Computed values

When Ga$_2$Se$_5$(121) [#87] is calculated with r²SCAN, the surface energy is 0.23 J/m². When the (10-14) surface of CaInSn [P63/mmc] is calculated with GGA-PBEsol, the surface energy is 0.60 J/m². When Al$_2$MoO$_6$(211) [#136] is calculated with r²SCAN, the surface energy is 1.00 J/m². When HfTeS(100) [#12] is calculated with r2SCAN+rVV10, the surface energy is 0.15 J/m². When CsLaCd$_2$Te$_2$S$_2$(11$\bar{2}$6) [#166] is calculated with r2SCAN+rVV10 (remark: perhaps lowered by a distortion), the surface energy is 0.44 J/m². When CdAlGe$_3$Si$_3$AsS(11$\bar{2}$0) [#160] is calculated with r²SCAN, the surface energy is 1.11 J/m². When Ba$_2$NiWO$_6$(110) [#225] is calculated with r2SCAN+U, the surface energy is 1.08 J/m². When ZrTa$_2$B$_6$(10$\bar{1}$3) [#191] is calculated with r²SCAN, the surface energy is 2.03 J/m².